Calculated properties

We ran HISS on Si incorporated on the Ge sublattice in Cu2YMg2Ge2 (space group R-3m) (on 1 of 14 sublattice sites) and found that its density of states N(E) averaged over approximately EF ± 0.4 eV is 0.157 states/eV per atom.
When Zn2RbBO3Cl2 (space group R32) is calculated with SevenNet-l3i5 (machine-learned potential), the heat of formation is -1.9 eV atom⁻¹.
We ran r²SCAN on a neutral B interstitial in PdAuIn4 (space group P4/mmm) (24-atom cell, from the pure elements) and found that its ΔEf is 2.8 eV.
We ran vdW-DF on a two-dimensional crystal of VZr3Se8 (space group R-3m) (1-layer) and found that its work function is 5.8 eV.
We ran GGA-PBEsol on the Sn4Rh3 (10-11) surface (space group R-3m) (3.5 Å slab) and found that its work function is 4.5 eV.
We ran GGA-PBEsol on a (110) film of Fe4Ir (about 9 Å thick ({310} on the underlying cubic axes)) and found that its density of states N(E) averaged over approximately EF ± 0.2 eV is 1.151 states/eV per atom, its spin polarization around the Fermi energy is -13.01 % and its maximum local spin moment is 2.921 μB.
We ran GGA-PBEsol on Fe5Ta4Sc (space group P4/mmm) and found that its elastic stiffness constant C13 is 142.9 GPa, its elastic stiffness constant C33 is 320.1 GPa, its elastic stiffness constant C44 is 68.94 GPa, its maximum local spin moment is 1.130 μB, its Poisson's ratio from the Hill-averaged bulk and shear moduli is 0.330 and its aggregate compressional wave velocity VP is 5.014 km/s.
When a neutral S self-interstitial in Pb3La5S (space group P6_3/mcm) (36-atom simulation cell, with respect to the elemental phases) is calculated with PET-OMAD-S (machine-learned potential), the ΔEf is -2.4 eV.
We ran HSE on the (101) surface of Sc8InS4 (space group I4/m) (10.3 Å film) and found that its calculated Eg is 0.0 eV.
We ran HSE on the MoTiV2O8 (010) surface (space group Cmm2) (9.9 Å slab) and found that its work function is 5.4 eV.
We ran HISS on Pb incorporated on the As sublattice (next to 2 Si) in Ba3Si2As4 (space group C2/c) (on 1 of 16 sublattice sites) and found that its calculated maximum gap around the Fermi energy is 1.171 eV, its calculated ε(lowest unoccupied) − ε(highest occupied) is 1.171 eV, its cell spin magnetic moment is 1 μB and its maximum local spin moment is 0.224 μB.
When B incorporated on the Si sublattice in CdLi2SiO4 (space group Pmn2_1) (on 1 of 4 sublattice sites) is calculated with SOGGA, the substitution energy E_sub is 4.0 eV.
When the VWO4 (110) surface (space group I4_1md) (7.1 Å slab) is calculated with HSE, the density of states N(E) averaged over approximately EF ± 0.2 eV is 0.175 states/eV per atom.
We ran LDA (VWN) on scheelite-type UGeO4 and found that its net magnetization is 0.3 μ_B/atom.
When Co incorporated on the Ti sublattice in NiAs-type TiS (on 1 of 18 sublattice sites) is calculated with r²SCAN+rVV10, the spin polarization around the Fermi energy is 0.71 % and the maximum local spin moment is 1.876 μB.
We ran r²SCAN+D4 on Zn3Ag3Mg (space group P6_3/m) and found that its density of states N(E) averaged over approximately EF ± 0.4 eV is 0.247 states/eV per atom.